W6IrCo (Pm-3), Au_Ir center, 1/4 substitution; r²SCAN (remark: doubtful: it includes the strain energy of another functional's geometry); substitutional energy: 1.6 eV
V4AuC2S (P-6m2), Ti_V center (site 2 of 2), 1/16 substitution; PET-OMat-S (machine-learned potential); substitutional energy: -0.7 eV
Sr3GeN3 (R-3), Sn_Ge center, 1/6 substitution; r2SCAN+D3(BJ); substitutional energy: 0.8 eV
Ti5Sn3 (P63/mcm), Au_Sn center, 1/12 substitution; MACE-MPA-0 (machine-learned potential); substitutional energy: 0.4 eV
hcp Al (P63/mmc), Cu substituting for Al, 1 in 36; PET-MAD-S 1.6 (machine-learned potential); substitutional energy: 0.0 eV
Sb3AsS6, Se_S center (site 4 of 6) in a sheet, 1/18 substitution; HSE06 (remark: doubtful: it relaxed to a cell whose proportions differ from the given one's by over 8%); substitutional energy: 0.1 eV
In3S4 (I41/amd), Pb substituting for In (6-fold site), 1 in 12; GAM (remark: doubtful: it includes the strain energy of another functional's geometry); substitutional energy: -0.4 eV
LaYAuSi3 (Fmmm), Cu substituting for Au, 1 in 4; r2SCAN+SOC (remark: doubtful: it includes the strain energy of another functional's geometry); substitutional energy: 0.6 eV
Fe4Al3B2 (P4/mmm), Co_Fe center (14-fold site), 1/16 substitution; PBEsol; substitutional energy: -0.3 eV
AuZn4Ga (P4/mmm), Si substituting for Ga, 1 in 4; WC (remark: doubtful); substitutional energy: 0.6 eV
Ir2Si (Pnma), Fe_Si center, 1/8 substitution; PBEsol; substitutional energy: 1.8 eV
Ni13Cu3 (Amm2), Li_Ni center (site 2 of 7), 1/26 substitution; r²SCAN; substitutional energy: 0.2 eV
Mg2Rh (I4/mcm), Cd_Mg center, 1/16 substitution; AM05 (remark: doubtful: it includes the strain energy of another functional's geometry); substitutional energy: 0.3 eV
Sc2Pd2Ge (C2/c), Cu substituting for Pd, 1 in 12; HSE06; substitutional energy: 1.2 eV
rock-salt MnN (Fm-3m), Pb substituting for Mn, 1 in 16; SCAN+rVV10 (remark: not the ground state; doubtful: it includes the strain energy of another functional's geometry); substitutional energy: 5.6 eV
HfNbSn2S8 (P3m1), vanadium substituting for Sn (site 2 of 2), 1/6 substitution; TM (remark: doubtful: it includes the strain energy of another functional's geometry); substitutional energy: -0.5 eV